Relaxed structures from a DFT study of the reaction OMe* → H2C=O* + H* (ligand's decomposition on a metal; following MeOH → OMe* + H) on bare Co(0001)

They can include metastable forms and reference structures, such as a clean host or a free molecule. Learned potentials proposed many of the starting structures, and made any amorphous part.

A slab (CCo64H3O, net moment 115.3 μB), relaxed in r2SCAN+rVV10 with the first 32 atoms held:
69
Lattice="9.8533 0 0 -4.9267 8.5332 0 0 0 22.5" pbc="T T F"
Co 0 1.422 6
Co 2.463 1.422 6
Co 4.927 1.422 6
Co 7.39 1.422 6
Co -1.232 3.555 6
Co 1.232 3.555 6
Co 3.695 3.555 6
Co 6.158 3.555 6
Co -2.463 5.689 6
Co 0 5.689 6
Co 2.463 5.689 6
Co 4.927 5.689 6
Co -3.695 7.822 6
Co -1.232 7.822 6
Co 1.232 7.822 6
Co 3.695 7.822 6
Co 1.232 0.711 8.001
Co 3.695 0.711 8.001
Co 6.158 0.711 8.001
Co 8.622 0.711 8.001
Co 0 2.844 8.001
Co 2.463 2.844 8.001
Co 4.927 2.844 8.001
Co 7.39 2.844 8.001
Co -1.232 4.978 8.001
Co 1.232 4.978 8.001
Co 3.695 4.978 8.001
Co 6.158 4.978 8.001
Co -2.463 7.111 8.001
Co 0 7.111 8.001
Co 2.463 7.111 8.001
Co 4.927 7.111 8.001
Co 2.457 1.425 10.043
Co 4.923 1.424 10.043
Co 1.225 3.557 10.042
Co 6.154 3.557 10.043
Co 2.459 5.693 10.042
Co 4.921 5.693 10.042
Co -0.009 1.423 10.056
Co 7.388 1.423 10.056
Co -1.237 3.573 10.058
Co 3.69 3.558 10.064
Co -2.463 5.695 10.115
Co -0.01 5.695 10.116
Co -3.688 7.818 10.056
Co -1.238 7.819 10.114
Co 1.214 7.818 10.056
Co 3.689 7.829 10.056
Co 1.229 0.705 11.974
Co 6.151 0.706 11.974
Co 8.617 0.714 11.989
Co 3.691 0.76 11.965
Co 2.452 2.843 11.978
Co 4.929 2.842 11.979
Co -0.01 2.851 11.974
Co 7.391 2.853 11.976
Co 1.268 4.957 11.965
Co 3.69 4.988 11.977
Co 6.114 4.957 11.965
Co 2.45 7.114 11.974
Co 4.929 7.115 11.973
Co -1.236 4.956 12.119
Co -2.488 7.125 12.119
Co 0.016 7.124 12.118
O -1.234 6.402 13.461
C -1.22 6.397 14.89
H -0.333 5.863 15.235
H -2.119 5.895 15.252
H -1.198 7.426 15.25

A slab (CCo64H3O, net moment 114.9 μB), relaxed in r2SCAN+rVV10 with the first 32 atoms held:
69
Lattice="9.8533 0 0 -4.9267 8.5332 0 0 0 22.5" pbc="T T F"
Co 0 1.422 6
Co 2.463 1.422 6
Co 4.927 1.422 6
Co 7.39 1.422 6
Co -1.232 3.555 6
Co 1.232 3.555 6
Co 3.695 3.555 6
Co 6.158 3.555 6
Co -2.463 5.689 6
Co 0 5.689 6
Co 2.463 5.689 6
Co 4.927 5.689 6
Co -3.695 7.822 6
Co -1.232 7.822 6
Co 1.232 7.822 6
Co 3.695 7.822 6
Co 1.232 0.711 8.001
Co 3.695 0.711 8.001
Co 6.158 0.711 8.001
Co 8.622 0.711 8.001
Co 0 2.844 8.001
Co 2.463 2.844 8.001
Co 4.927 2.844 8.001
Co 7.39 2.844 8.001
Co -1.232 4.978 8.001
Co 1.232 4.978 8.001
Co 3.695 4.978 8.001
Co 6.158 4.978 8.001
Co -2.463 7.111 8.001
Co 0 7.111 8.001
Co 2.463 7.111 8.001
Co 4.927 7.111 8.001
Co -0.008 1.424 10.052
Co 2.458 1.427 10.058
Co 4.923 1.424 10.052
Co 7.384 1.425 10.056
Co -1.241 3.568 10.07
Co 1.227 3.558 10.058
Co 3.688 3.558 10.058
Co 6.156 3.568 10.07
Co -2.469 5.692 10.097
Co -0.016 5.691 10.069
Co 2.457 5.695 10.052
Co 4.931 5.69 10.069
Co -3.694 7.818 10.069
Co -1.244 7.818 10.07
Co 1.226 7.826 10.056
Co 3.689 7.826 10.056
Co 1.226 0.717 11.977
Co 3.691 0.717 11.978
Co 6.145 0.719 11.986
Co 8.625 0.719 11.984
Co -0.002 2.845 11.977
Co 2.459 2.847 11.988
Co 4.919 2.845 11.978
Co 7.385 2.81 11.974
Co 1.23 4.979 11.977
Co 3.687 4.979 11.976
Co 0.027 7.132 11.974
Co 2.458 7.104 11.984
Co 4.89 7.132 11.972
Co -1.185 4.951 12.064
Co 6.103 4.952 12.065
Co -2.469 7.172 12.064
O -2.467 5.692 13.373
C -2.463 5.695 14.8
H -2.457 4.664 15.16
H -3.358 6.207 15.159
H -1.572 6.217 15.154

A slab (CCo64H3O, net moment 114.9 μB), relaxed in r2SCAN+rVV10 with the first 32 atoms held:
69
Lattice="9.8533 0 0 -4.9267 8.5332 0 0 0 22.5" pbc="T T F"
Co 0 1.422 6
Co 2.463 1.422 6
Co 4.927 1.422 6
Co 7.39 1.422 6
Co -1.232 3.556 6
Co 1.232 3.556 6
Co 3.695 3.556 6
Co 6.158 3.556 6
Co -2.463 5.689 6
Co 0 5.689 6
Co 2.463 5.689 6
Co 4.927 5.689 6
Co -3.695 7.822 6
Co -1.232 7.822 6
Co 1.232 7.822 6
Co 3.695 7.822 6
Co 1.232 0.711 8.001
Co 3.695 0.711 8.001
Co 6.158 0.711 8.001
Co 8.622 0.711 8.001
Co 0 2.844 8.001
Co 2.463 2.844 8.001
Co 4.927 2.844 8.001
Co 7.39 2.844 8.001
Co -1.232 4.978 8.001
Co 1.232 4.978 8.001
Co 3.695 4.978 8.001
Co 6.158 4.978 8.001
Co -2.463 7.111 8.001
Co 0 7.111 8.001
Co 2.463 7.111 8.001
Co 4.927 7.111 8.001
Co -0.008 1.427 10.056
Co 2.463 1.418 10.068
Co 4.913 1.418 10.07
Co 7.383 1.426 10.057
Co -1.238 3.559 10.056
Co 1.222 3.558 10.052
Co 3.689 3.56 10.057
Co 6.154 3.558 10.051
Co -2.467 5.702 10.07
Co -0.01 5.702 10.069
Co 2.458 5.692 10.058
Co 4.919 5.691 10.058
Co -3.692 7.824 10.068
Co -1.238 7.826 10.097
Co 1.215 7.825 10.069
Co 3.688 7.829 10.051
Co 1.194 0.733 11.971
Co 6.185 0.733 11.975
Co 8.616 0.704 11.984
Co 2.457 2.85 11.976
Co 4.923 2.85 11.978
Co 0.003 2.853 11.985
Co 7.376 2.853 11.985
Co -1.236 4.945 11.973
Co 1.229 4.978 11.976
Co 3.689 4.981 11.987
Co 6.15 4.978 11.977
Co 2.461 7.114 11.977
Co 4.918 7.113 11.976
Co 3.687 0.772 12.064
Co -2.518 7.086 12.065
Co 0.046 7.084 12.064
O -1.235 7.825 13.373
C -1.236 7.825 14.801
H -1.242 6.794 15.158
H -2.127 8.346 15.156
H -0.341 8.337 15.16

A slab (CCo64H3O, net moment 114.7 μB), relaxed in r2SCAN+rVV10 with the first 32 atoms held:
69
Lattice="9.8533 0 0 -4.9267 8.5332 0 0 0 22.5" pbc="T T F"
Co 0 1.422 6
Co 2.463 1.422 6
Co 4.927 1.422 6
Co 7.39 1.422 6
Co -1.232 3.556 6
Co 1.232 3.556 6
Co 3.695 3.556 6
Co 6.158 3.556 6
Co -2.463 5.689 6
Co 0 5.689 6
Co 2.463 5.689 6
Co 4.927 5.689 6
Co -3.695 7.822 6
Co -1.232 7.822 6
Co 1.232 7.822 6
Co 3.695 7.822 6
Co 1.232 0.711 8.001
Co 3.695 0.711 8.001
Co 6.158 0.711 8.001
Co 8.622 0.711 8.001
Co 0 2.844 8.001
Co 2.463 2.844 8.001
Co 4.927 2.844 8.001
Co 7.39 2.844 8.001
Co -1.232 4.978 8.001
Co 1.232 4.978 8.001
Co 3.695 4.978 8.001
Co 6.158 4.978 8.001
Co -2.463 7.111 8.001
Co 0 7.111 8.001
Co 2.463 7.111 8.001
Co 4.927 7.111 8.001
Co 7.387 1.422 10.049
Co -1.233 3.558 10.049
Co 6.158 3.556 10.05
Co -0.004 1.425 10.053
Co 2.47 1.415 10.064
Co 4.917 1.418 10.061
Co 1.227 3.562 10.054
Co 3.694 3.559 10.053
Co -2.465 5.699 10.062
Co -0.004 5.716 10.091
Co 2.47 5.685 10.051
Co 4.923 5.688 10.053
Co -3.685 7.82 10.064
Co -1.218 7.814 10.141
Co 1.206 7.812 10.091
Co 3.687 7.823 10.054
Co 1.192 0.734 11.964
Co 6.181 0.733 11.967
Co 8.614 0.705 11.978
Co 4.928 2.847 11.97
Co 7.383 2.848 11.979
Co 0.001 2.854 11.978
Co 2.461 2.854 11.967
Co -1.239 4.947 11.967
Co 1.24 4.958 11.99
Co 3.708 4.97 11.979
Co 6.157 4.975 11.97
Co 2.485 7.113 11.99
Co 4.917 7.108 11.967
Co 3.691 0.771 12.055
Co -2.517 7.085 12.056
Co 0.046 7.085 12.304
H 1.32 6.349 13.022
O -1.425 7.934 13.509
C -0.417 7.357 14.196
H -0.675 6.434 14.712
H 0.251 8.048 14.708

A slab (CCo64H3O, net moment 114.6 μB), relaxed in r2SCAN+rVV10 with the first 32 atoms held:
69
Lattice="9.8533 0 0 -4.9267 8.5332 0 0 0 22.5" pbc="T T F"
Co 0 1.422 6
Co 2.463 1.422 6
Co 4.927 1.422 6
Co 7.39 1.422 6
Co -1.232 3.556 6
Co 1.232 3.556 6
Co 3.695 3.556 6
Co 6.158 3.556 6
Co -2.463 5.689 6
Co 0 5.689 6
Co 2.463 5.689 6
Co 4.927 5.689 6
Co -3.695 7.822 6
Co -1.232 7.822 6
Co 1.232 7.822 6
Co 3.695 7.822 6
Co 1.232 0.711 8.001
Co 3.695 0.711 8.001
Co 6.158 0.711 8.001
Co 8.622 0.711 8.001
Co 0 2.844 8.001
Co 2.463 2.844 8.001
Co 4.927 2.844 8.001
Co 7.39 2.844 8.001
Co -1.232 4.978 8.001
Co 1.232 4.978 8.001
Co 3.695 4.978 8.001
Co 6.158 4.978 8.001
Co -2.463 7.111 8.001
Co 0 7.111 8.001
Co 2.463 7.111 8.001
Co 4.927 7.111 8.001
Co 3.688 3.557 10.045
Co 4.922 5.694 10.046
Co 0.003 1.42 10.062
Co 2.445 1.412 10.107
Co 4.906 1.417 10.066
Co 7.389 1.425 10.058
Co -1.234 3.554 10.058
Co 1.221 3.558 10.052
Co 6.159 3.555 10.053
Co -2.47 5.709 10.066
Co -0.008 5.695 10.058
Co 2.464 5.689 10.056
Co -3.695 7.842 10.107
Co -1.241 7.828 10.098
Co 1.222 7.826 10.057
Co 3.688 7.83 10.052
Co 6.175 0.724 11.968
Co 8.627 0.702 12.009
Co 0.011 2.844 12.01
Co 4.924 2.84 11.972
Co 2.47 2.867 11.965
Co 7.377 2.852 11.983
Co -1.235 4.956 11.968
Co 1.228 4.974 11.969
Co 3.695 4.977 11.977
Co 6.16 4.983 11.972
Co 0.042 7.086 12.002
Co 2.465 7.116 11.969
Co 4.91 7.094 11.965
Co 3.696 0.732 12.066
Co -2.48 7.099 12.066
Co 1.228 0.714 12.204
H -0.034 1.441 13.077
O -1.691 8.086 13.617
C 2.087 0.226 13.98
H 2.285 1.166 14.504
H -3.563 8.128 14.504

A slab (CCo64H3O, net moment 114.9 μB), relaxed in r2SCAN+rVV10 with the first 32 atoms held:
69
Lattice="9.8533 0 0 -4.9267 8.5332 0 0 0 22.5" pbc="T T F"
Co 0 1.422 6
Co 2.463 1.422 6
Co 4.927 1.422 6
Co 7.39 1.422 6
Co -1.232 3.556 6
Co 1.232 3.556 6
Co 3.695 3.556 6
Co 6.158 3.556 6
Co -2.463 5.689 6
Co 0 5.689 6
Co 2.463 5.689 6
Co 4.927 5.689 6
Co -3.695 7.822 6
Co -1.232 7.822 6
Co 1.232 7.822 6
Co 3.695 7.822 6
Co 1.232 0.711 8.001
Co 3.695 0.711 8.001
Co 6.158 0.711 8.001
Co 8.622 0.711 8.001
Co 0 2.844 8.001
Co 2.463 2.844 8.001
Co 4.927 2.844 8.001
Co 7.39 2.844 8.001
Co -1.232 4.978 8.001
Co 1.232 4.978 8.001
Co 3.695 4.978 8.001
Co 6.158 4.978 8.001
Co -2.463 7.111 8.001
Co 0 7.111 8.001
Co 2.463 7.111 8.001
Co 4.927 7.111 8.001
Co -1.235 3.55 10.048
Co 3.693 7.823 10.049
Co 0 1.423 10.054
Co 2.474 1.414 10.079
Co 4.916 1.414 10.073
Co 7.387 1.421 10.056
Co 1.235 3.555 10.052
Co 3.699 3.557 10.059
Co 6.155 3.554 10.052
Co -2.461 5.7 10.06
Co -0.001 5.71 10.073
Co 2.467 5.687 10.054
Co 4.924 5.69 10.052
Co -3.689 7.819 10.064
Co -1.235 7.83 10.127
Co 1.213 7.823 10.087
Co 1.205 0.729 11.968
Co 6.195 0.734 12.007
Co 8.618 0.703 11.975
Co 0.009 2.843 11.98
Co 2.456 2.854 11.976
Co 4.932 2.862 12.006
Co 7.397 2.856 11.981
Co -1.235 4.94 11.959
Co 1.239 4.98 11.977
Co 3.698 4.974 11.973
Co 6.153 4.973 11.961
Co 2.461 7.112 11.972
Co 4.919 7.109 11.971
Co 3.696 0.763 12.131
Co -2.51 7.077 12.054
Co 0.048 7.062 12.115
H 5.027 1.521 13.059
O -1.337 7.776 13.498
C -0.276 7.136 14.067
H -0.52 6.195 14.556
H 0.416 7.789 14.597
